{"compound": "CrON", "space_group": "C2/m, No. 12", "method": "r2SCAN", "VB1–VB2 splitting in the spin channel of the VBM [eV]": 0.76}
{"compound": "FeCl6", "space_group": "P-1, No. 2", "method": "r²SCAN+U+rVV10", "VB1–VB2 splitting in the spin channel of the VBM [eV]": 0.03}
{"compound": "Rb3FeSe4", "space_group": "C2", "method": "r²SCAN+rVV10", "VB1–VB2 splitting in the spin channel of the VBM [eV]": 0.25}
{"compound": "RuKCl4", "space_group": "P-1, No. 2", "method": "r²SCAN+rVV10", "VB1–VB2 splitting in the spin channel of the VBM [eV]": 0.01}
{"compound": "ReLa7Cl12", "space_group": "R-3, No. 148", "method": "r²SCAN+rVV10", "VB1–VB2 splitting in the spin channel of the VBM [eV]": 0.05}
{"compound": "SrF3", "space_group": "Cmcm", "method": "r2SCAN", "VB1–VB2 splitting in the spin channel of the VBM [eV]": 0.00, "energy separation between the spin-up and spin-down valence-band maxima [eV]": 0.15}
{"compound": "Ca6N3Se", "space_group": "P21/m, No. 11", "method": "r2SCAN", "VB1–VB2 splitting in the spin channel of the VBM [eV]": 1.01}
{"compound": "O", "space_group": "Fmmm, No. 69", "method": "r²SCAN+rVV10", "VB1–VB2 splitting in the spin channel of the VBM [eV]": 0.32}
{"compound": "TlFe2AuCl8", "space_group": "P-1", "method": "r²SCAN+U+rVV10", "VB1–VB2 splitting in the spin channel of the VBM [eV]": 0.03}
{"compound": "TiCu3O4", "space_group": "C2/m, No. 12", "method": "r²SCAN+U", "VB1–VB2 splitting in the spin channel of the VBM [eV]": 0.00}
{"compound": "Fe2LiBr8", "space_group": "P-1, No. 2", "method": "r²SCAN+U+rVV10", "VB1–VB2 splitting in the spin channel of the VBM [eV]": 0.00}